Calculated properties

hexagonal gadolinium indate
functional: DFT-HSE06
calculated min. direct gap: 3.67 eV
calculated energy gap including spin-orbit interaction: 3.42 eV

Hf2Zr8NiSb5 in I422
functional: DFT-r2SCAN
mean atomic volume: 21.4 A^3/atom